Q: What does HISS give for an N vacancy near the interface of SiO2 on Si3N4 (model 2) (within a-Si3N4, 6.3 Å beyond interface 2, first shell of 3 Si) (remark: one site in one model; the defect moves or rebonds away from this site; not converged with the cell's size; the same calculation in HSE06 missed its lab check)?
A: The effective correlation energy U_eff at charge state -1 is 1.51 eV and the effective correlation energy U_eff at charge state -2 is -0.13 eV.

Q: What does HSE06 band edges on the r2SCAN+rVV10 line-up give for a shorted metal-insulator-metal capacitor with VN(001) electrodes and a wurtzite Al0.67Sc0.33N(0001) dielectric (tFE = 8 cation layers, ordered alloy (minority-cation zigzag chains), B1-VN strained to match the FE, single domain, abrupt electrode/FE interfaces) (remark: this method missed its lab check; sensitive to spin)?
A: The electron barrier height for polarization directed away from the interface is 1.77 eV, the electron Schottky barrier height with polarization pointing toward the interface is 0.96 eV, the Φp (P pointing away from the interface) is 2.16 eV and the hole Schottky barrier height with polarization pointing toward the interface is 2.97 eV.

Task: estimate the r2SCAN+rVV10 result for the etch step *Ru + *F → RuF(g) (the Ru is an adatom, and takes F from the terrace) on RuAl(110) with 1.0 F per nm² on its terrace (1.00 nm² cell) (remark: not checked against measurements; r2SCAN+rVV10's magnetism here may be an artefact).
Answer: activation barrier 0.34 eV

Q: What does DFT-HSE06 give for a C atom (bonded to 3 C at 1.56 to 1.57 Å; 0.5 Å from the defect's centre; 2.7 Å into the 4H-SiC from the interface) at a Si vacancy (charge +1; spin moment 1 μB; 2.2 Å into the 4H-SiC from the interface) in a stack of SiO2 on 4H-SiC(11-20) (remark: one small model of the interface; includes a wider rearrangement of the stack; atoms move off their sites)?
A: The ground-state intrinsic atomic orbital (IAO) charge on the carbon atom is -0.04 e.